Task: estimate the r2SCAN result for Cu2In2STeSe2 [C2] (remark: doubtful: it includes the strain energy of another functional's geometry).
Answer: ΔE_mix vs. C2 Cu₂In₂SSe₃ and C2 Cu₂In₂STe₃ 4.799 meV per atom